| formula | method | remark | valence offset (film less substrate) [eV] | conduction offset (film less substrate) [eV] |
|---|---|---|---|---|
| F-43m CdTe(110)/Cmc2<sub>1</sub> BaMgF<sub>4</sub>(010) heterointerface | r²SCAN+rVV10 with HSE06 band edges | - | 4.78 | -3.39 |
| P2<sub>1</sub>2<sub>1</sub>2<sub>1</sub> BaSiO<sub>3</sub>(001)/I-42m Cu<sub>2</sub>ZnSiTe<sub>4</sub>(110) heterointerface | r²SCAN+rVV10 with HSE06 band edges | - | -2.47 | 3.11 |
| I4/mmm Tb<sub>2</sub>O<sub>2</sub>Te(101)/Pmc2<sub>1</sub> AlInN<sub>2</sub>(010) [wurtzite (10-10)] heterointerface | r²SCAN+rVV10 with HSE06 band edges | 4f levels left out | 1.50 | 0.753 |
| R-3m KTbS2(10-14) on Pm-3m SrTiO3(110) | r²SCAN+rVV10 with HSE06 band edges | 4f levels left out | 1.96 | 1.77 |
| Fddd Sc2Se3(001) on Fm-3m BaS(100) | r²SCAN+rVV10 with HSE06 band edges | - | 0.572 | -1.24 |
| P3<sub>1</sub>21 Se(10-10)/Fd-3m Ge(110) heterointerface | r²SCAN+rVV10 with HSE06 band edges | - | -0.683 | 0.221 |
| Pnma ThS<sub>2</sub>(011)/R-3m LaSb<sub>5</sub>O<sub>12</sub>(10-14) heterointerface | r²SCAN+rVV10 with HSE06 band edges | - | 2.22 | -0.832 |
| P6<sub>3</sub>mc InN(0001)B/R-3m Sb<sub>2</sub>Te<sub>3</sub>(0001) heterointerface, lattice match 2 | r²SCAN+rVV10 with HSE06 band edges | - | -0.0736 | 0.399 |